Computed values

Crystal	System	Functional	Remark	Segregation energy at the most stable site, relative to the most stable site in bulk Ir (negative = bound) [eV]
P impurity at the fcc Ir Σ9 (114)[1-10] symmetric tilt GB	with 0.8 solute atoms per square nanometre	RPBE	the same calculation in r2SCAN missed its lab check; a lower structure may exist	-2.04